First-principles data

crystal, case, theory, remark, vertical emission energy if radiative (hole capture at charge -2) [eV], vertical photoionization energy (hole release from charge -1) [eV]
monoclinic hafnium oxide, "copper atom occupying a hafnium lattice site (Cu_Hf), total magnetic moment 2 μB for q = -1 and 1 μB for q = -2, metastable configuration at q = -2", DFT-r2SCAN, the spin is unsure; the host also self-traps holes; such energies were too low in their lab check, 0.74, 2.40